| crystal | symmetry | functional | calculated smallest direct gap [eV] |
|---|---|---|---|
| KZnAs | P-6m2, no. 187 | HSE06 | 1.091 |